With r2SCAN, we obtain for Ni₃RhPt₁₂ in No. 123 a states at Fermi level with spin-orbit coupling of 1.30 per eV per atom and a cohesive energy with spin-orbit coupling of 5.11 eV/atom.